RPBE gives Ge diffusion along the Σ3 (111)[1-10] symmetric tilt grain boundary in fcc Cu (remark: the same calculation in r2SCAN missed its lab check) an E_seg relative to the most stable bulk Cu site (negative = bound) of 0.00 eV.